First-principles data

Task: estimate the r2SCAN meta-GGA result for the Co-decorated Σ9 [1-10] (221) symmetrical tilt GB in CsCl-type RuAl (Co on Al sites) (solute coverage 1.25 atoms/nm²) (remark: not checked against measurements).
Answer: segregation energy from the same sort of site in bulk RuAl (negative if bound) (most stable site) -0.19 eV